DFT results

With r²SCAN+rVV10, we obtain for a Si-for-Se substitution in ordered GeSe$_{0.25}$S$_{0.75}$ (#2) (an ordered alloy) a distance from the Si atom to its nearest neighbour, S (charge +4) of 2.19 Å, a displacement of the Si atom from the lattice site (charge +4) of 2.25 Å, a distance from the Si atom to its nearest neighbour, S (charge +2) of 2.25 Å, a displacement of the Si atom from the lattice site (charge +2) of 1.10 Å, a distance from the Si atom to its nearest neighbour, S (charge +1) of 2.27 Å and a displacement of the Si atom from the lattice site (charge +1) of 1.04 Å.